Computed values

Compound, System, Method, ⟨Hf–Cl⟩ [Å], ⟨Hf–N⟩ [Å], ⟨Hf–C⟩ [Å], Shortest C···H contact between neighbouring molecules [Å], Shortest Cl···H contact between neighbouring molecules [Å], Minimum intermolecular H–H distance [Å]
solid Hf(C5Me5)(iPr-famd)Cl2, "molecular crystal, space group P212121, 4 formula units per primitive cell, hypothetical packing copied from the Zr analogue, an ordered model of a disordered crystal", rev-vdW-DF2, 2.426, 2.201, 2.487, 2.66, 2.74, 2.15